Computed values

| crystal | space group | system | functional | remark | result |
|---|---|---|---|---|---|
| bare Cu(111) | - | bis(diethylamino)silane adsorbed, 1.48 nm² cell, gas at 10 Pa | transition-state theory on optB88-vdW//r2SCAN+rVV10 | not checked against measurements | log10 of the equilibrium fractional coverage by the intact molecule, ignoring reactions (250 °C) -4.5 |
| amorphous Al2O3 on amorphous Si3N4 | - | Al atom (bonded to 3 O at 1.82 to 1.98 Å and 2 N at 1.82 to 2.10 Å; 0.5 Å into the amorphous Si3N4 from the interface) in a stack | r2SCAN ΔSCF on HSE06 geometries | atoms' shifts narrowly missed their lab check; one small model of the interface; the frozen core made Al's shifts 12% off in test molecules; the band offset between the layers probably has the wrong sign | core-level Al 2p binding-energy shift (relative to the mean line inside the amorphous Al2O3) -0.15 eV |
| reduced-density amorphous InGaZnO4 (ρ = 4.75 g cm⁻³) | - | O atom (neighbours Ga at 1.86 Å (which has 4 O), Zn at 1.99 Å (4 O), In at 2.34 Å (6 O), In at 2.44 Å (5 O); 2.9 Å from the defect) at an O vacancy holding one H (charge -1; as H on metal; the missing O was bonded to 2 In and 1 Zn; nearest metals Zn at 1.8 Å, In at 2.3 Å, In at 2.3 Å, Ga at 3.2 Å and Ga at 3.7 Å) | LAK on r2SCAN geometries | such values missed their lab check; a learned potential made the glass; metals trap two of the electrons, and in HSE06 such forms are almost never as stable as charge +1 | quadrupole coupling C_Q of ¹⁷O -3.55 MHz; field-gradient asymmetry η 0.43 |
| TaN(100) (cubic, clean, distorted) | - | C atom (bonded to 3 H and Si; one of 3 alike) of intact adsorbed SiMe3Cl, surface coverage 0.65 nm⁻² | PBEsol ΔSCF on r2SCAN+rVV10 geometries | not checked against measurements; the thin slab distorts; the surface is metastable, as it has a lower form; the slab is probably too thin, so it may be 0.4 eV off; at best metastable, as a reacted form is lower; a charge-transfer final state, so the main line may lie higher | core-level C 1s binding-energy shift (relative to C bonded to 3 H and Si in gaseous SiMe3Cl, after adding the adsorbate-free surface's work function) -0.60 eV |
| surface step W(CH3)2* + H* → W(CH3)* + CH4* on the (110) face of tungsten | - | - | r2SCAN+rVV10//rev-vdW-DF2 | the same calculation in rev-vdW-DF2 missed its lab check | activation barrier from the separately adsorbed reactants 2.20 eV |
| cleavage of the Si–Ge bond by HF in water for the SiH(OH)2-GeH3 cluster model of SiGe | - | associative pathway, 3 additional explicit waters, etchant concentration 1 mol/L | r2SCAN-D4/SMD//B3LYP-D4 | this method missed its lab check; ωB97M-V's barriers for Ge and SiGe are far above those from measured etch rates | Gibbs energy barrier at 25 °C (largest rise from the reactants or any minimum reached first) 47.9 kJ/mol; log10 of the Eyring rate per bond in s⁻¹ (25 °C, 1 mol/L of etchant) 4.4 |
| InGaZnO4 (R3m) with Lu on 25% of the Ga sites (3.1×10²¹ cm⁻³) | - | crystal with Ga and Zn in separate layers, periodic array of neutral dopants, at the undoped r2SCAN lattice, no spin-orbit coupling | TASK on r2SCAN geometries | the same calculation in HSE06 missed its lab check | calculated change in the band gap on doping (between the host-like band edges) 0.190 eV |
| monoclinic HfO2 | #14 | Ta in an interstitial position, charge +2, spin 1/2, about C1 symmetry, nucleus: Hf with 7 O at 2.05 to 2.25 Å, 3.83 Å from the atom with the most spin | PBEsol on HSE06 geometries | - | net spin on the atom (in its Voronoi cell) 0.003 electrons |
| a free-standing (100) film of 12 cation layers cut from tetragonal (P42/nmc) Hf0.5Zr0.5O2 | - | indexed on a 3.6 × 3.6 × 5.2 Å cell, Hf and Zr in alternate planes, bare | one-shot HSE06 on r2SCAN+rVV10 orbitals and geometries | not checked against measurements; it may have no barrier to the lower form; only metastable; the k-mesh can miss a band edge | ionisation energy (face with the higher vacuum level) 6.88 eV; ionisation energy (face with the lower vacuum level) 6.05 eV; electron affinity (face with the higher vacuum level) 2.30 eV; electron affinity (face with the lower vacuum level) 1.46 eV; calculated band gap (counting any surface states) 4.58 eV |
| aqueous conversion of [Zr(O2)(OH)2(H2O)2] (roughly trigonal prismatic, singlet, ligand bound by 2 O) to [Zr(HO2)(OH)3(H2O)2] (octahedral, singlet, ligand bound by 1 O, protonated at O) | - | balanced by liquid water; ligand, in any protonation state: peroxide | LC-ωPBE-D3(BJ)/SMD//B3LYP-D4 with no outer waters | not checked against measurements | standard Gibbs energy change at 25 °C 15.4 kJ/mol |
| surface step CH3OH* + Cl* → CH3O* + HCl* on the (0001) face of ruthenium | - | - | harmonic transition-state theory on optB88-vdW//rev-vdW-DF2 | the same calculation in rev-vdW-DF2 missed its lab check on barriers; only an estimate, as no saddle converged | log10 of the forward rate constant in s⁻¹ (200 °C, per site at unit coverages) -0.2; log10 of the forward rate constant in s⁻¹ (300 °C, per site at unit coverages) 2.2; log10 of the forward rate constant in s⁻¹ (400 °C, per site at unit coverages) 3.9; log10 of the backward rate constant in s⁻¹ (300 °C, per site at unit coverages) 11.6 |
| w-AlN | - | Re dopant on an Al site, ground-state configuration in each charge state | HSE06 | not checked against measurements | lowest principal value of the elastic dipole (positive if it expands the crystal) (charge +2, Fermi level at the valence band top) 2.2 eV; middle principal value of the elastic dipole (positive if it expands the crystal) (charge +2, Fermi level at the valence band top) 2.2 eV; highest principal value of the elastic dipole (positive if it expands the crystal) (charge +2, Fermi level at the valence band top) 13.7 eV |